First-principles data

DFT (r2SCAN) predicts that Sc2TiCo3 (Cmmm) has a heat of formation of -0.3 eV/atom. DFT (r2SCAN) gives Au1 Mg2 Ni1 (P4/mmm) an optical reflectivity R at 450 nm of 69 %, an optical reflectivity R at 550 nm of 64 %, an optical reflectivity R at 633 nm of 67 % and an optical reflectivity R at 650 nm of 67 %. r²SCAN+U gives Tb2NiMnO6 (P21/c) a stiffness coefficient c44 of 117 GPa, a stiffness coefficient c55 of 89.3 GPa, a stiffness coefficient c66 of 99.4 GPa, a stiffness coefficient c15 of -0.1 GPa, a stiffness coefficient c25 of -7.5 GPa and a stiffness coefficient c35 of 12.1 GPa. DFT (r2SCAN) gives Sc3Zn2Ga3 (Cmcm) a Sc 3d PDOS at EF (states/eV/Sc atom) of 0.74, a Zn 3d PDOS at EF (states/eV/Zn atom) of 0.014, a Ga 4s PDOS at EF (states/eV/Ga atom) of 0.015 and a Ga 4p PDOS at EF (states/eV/Ga atom) of 0.21. hybrid DFT (HSE06) gives NiCoGeO4 (Imma) a calculated band gap of 3.3 eV. r²SCAN+rVV10 gives Ge1 Si2 Te3 Y6 (C2/m) an ωp of 1.90 eV, an RMS Fermi velocity of 5.78 ×10⁵ m/s, a resistivity–mean free path product (ρλ) of 81.4 ×10⁻¹⁶ Ω m², a ħω_p,min of 1.76 eV, a maximum Drude plasma frequency of 2.00 eV and a product of bulk resistivity and mean free path (ρ0λ) along the optimal axis of 76.4 ×10⁻¹⁶ Ω m². r²SCAN+rVV10 gives Na3 Pa1 Pb2 Se6 (C2/m) a shortest Pa–Se distance of 2.78 Å, a shortest Na–Se distance of 2.96 Å and a shortest Pb–Se distance of 3.03 Å. r²SCAN+rVV10 gives C24H23NO5S (P1) a heat of formation of -0.2 eV/atom. r²SCAN+U shifted to the HSE06 gap gives Li2FeCr(PO4)2 (P21/m) a long-wavelength index of refraction of 1.67, an optical dielectric constant of 2.80, an index of refraction at 589 nm of 1.69, a static electronic birefringence of 0.018, a birefringence at 589 nm of 0.019 and an Abbe's number of 55. DFT (r2SCAN) gives Ca1 Ir1 O6 Y1 (P-31c) an elastic shear modulus of 46.0 GPa, a Young's modulus E of 119 GPa, a Poisson's ratio σ of 0.29, a ρ_calc of 5.62 g cm⁻³, a bulk modulus of elasticity of 79.5 GPa and a universal anisotropy index A^U of 1.0. r²SCAN + SOC predicts that RbTlAl2Br8 (R-3) has a spin-orbit-induced spin splitting in the valence band of 0.00 meV, a VB spin-splitting coefficient α of 0.00 eV Å, a spin-splitting energy ΔE (CB) of 0.00 meV and a conduction-band spin-splitting constant α of 0.00 eV Å. DFT (r2SCAN) gives In1 Mg8 Pd2 (C2/m) a Pd 4d PDOS at EF (states/eV/Pd atom) of 0.085, an In 5s PDOS at EF (states/eV/In atom) of 0.044 and an In 5p PDOS at EF (states/eV/In atom) of 0.50. r²SCAN+rVV10 shifted to the HSE06 gap gives S (C2) a direct absorption onset at α = 1 μm⁻¹ of 3.27 eV, a calculated excess of the optical onset over the energy gap of 0.18 eV, a direct absorption onset at α = 10 μm⁻¹ of 3.32 eV, a direct contribution to the absorption coefficient at 589 nm of 0.00 per μm and an ideal solar conversion efficiency of a 0.5 micron thick PV cell without phonon-assisted absorption of 2.3 %. DFT (r2SCAN) gives Bi1 Cu2 Pd5 (I4/mmm) a Re(ε) at 633 nm of -7.7 and an ε2 at 633 nm of 25. DFT (r2SCAN) predicts that Ba5Hf2N6 (P-1) has an energy separation between the two highest valence bands of 0.01 eV. r²SCAN+rVV10 predicts that KSr2AcTe4 (P2/m) has a K 3p electron count per atom (filled states) of 6.0, a DOS-weighted average of E − E_VBM over occupied K 3p states of -13.08 eV, an Ac 6d electron count per atom (filled states) of 1.8, an Ac 5f electron count per atom (filled states) of 0.4, a DOS-weighted average of E − E_VBM over occupied Ac 5f states of -2.10 eV and a Te 5s electron count per atom (filled states) of 1.8.